{"formula": "CaC2-type LuC2", "sg": "I4/mmm", "xc": "r2SCAN", "electron–phonon coupling constant λ": 0.61, "relative contribution of the three lowest phonon branches to λ [%]": 58, "superconducting critical temperature T_c [K]": 3.3, "T_c^aniso [K]": 3.5, "McMillan T_c [K]": 4.2, "Allen-Dynes superconducting critical temperature [K]": 4.3, "experiment": "superconducting temperature = 3.33 K"}
{"formula": "Sc2Ni2Sn", "sg": "#127", "xc": "r2SCAN", "electron–phonon coupling constant λ": 0.44, "relative contribution of the three lowest phonon branches to λ [%]": 20, "superconducting critical temperature T_c [K]": 0.61, "T_c^aniso [K]": 0.90, "McMillan T_c [K]": 0.71, "Allen-Dynes superconducting critical temperature [K]": 0.72}
{"formula": "HfTi7N8", "sg": "Fm-3m", "xc": "r2SCAN", "electron–phonon coupling constant λ": 0.81, "relative contribution of the three lowest phonon branches to λ [%]": 8, "superconducting critical temperature T_c [K]": 13, "T_c^aniso [K]": 13, "McMillan T_c [K]": 14, "Allen-Dynes superconducting critical temperature [K]": 14}
{"formula": "SnP3", "sg": "#166", "xc": "r2SCAN", "electron–phonon coupling constant λ": 0.36, "relative contribution of the three lowest phonon branches to λ [%]": 22, "superconducting critical temperature T_c [K]": 0.12, "T_c^aniso [K]": 0.18, "McMillan T_c [K]": 0.14, "Allen-Dynes superconducting critical temperature [K]": 0.15}
{"formula": "FeCoAl12", "sg": "#38", "xc": "r2SCAN", "electron–phonon coupling constant λ": 0.39, "relative contribution of the three lowest phonon branches to λ [%]": 28, "superconducting critical temperature T_c [K]": 0.21, "T_c^aniso [K]": 0.25, "McMillan T_c [K]": 0.29, "Allen-Dynes superconducting critical temperature [K]": 0.29}
{"formula": "Sc2InS", "sg": "#160", "xc": "r2SCAN", "electron–phonon coupling constant λ": 0.31, "relative contribution of the three lowest phonon branches to λ [%]": 50, "superconducting critical temperature T_c [K]": 0.00, "T_c^aniso [K]": 0.16, "phonon-enhanced Sommerfeld coefficient [mJ/(K² mol of formula units)]": 5.6, "density of states at the Fermi level for both spins [per eV per atom]": 0.46}
{"formula": "Mg2PtSi", "sg": "P63/mmc", "xc": "PBEsol with spin–orbit coupling", "electron–phonon coupling constant λ": 0.27, "relative contribution of the three lowest phonon branches to λ [%]": 27, "superconducting critical temperature T_c [K]": 0.00, "T_c^aniso [K]": 0.00, "phonon-enhanced Sommerfeld coefficient [mJ/(K² mol of formula units)]": 2.6, "density of states at the Fermi level for both spins [per eV per atom]": 0.22}
{"formula": "TmCuAl", "sg": "#189", "xc": "r2SCAN", "electron–phonon coupling constant λ": 0.39, "relative contribution of the three lowest phonon branches to λ [%]": 24, "superconducting transition temperature neglecting 4f magnetic moments [K]": 0.23, "superconducting transition temperature from an anisotropic calculation without 4f moments [K]": 0.28, "T_c (McMillan, no 4f moments) [K]": 0.27, "Allen–Dynes T_c neglecting 4f magnetic moments [K]": 0.27}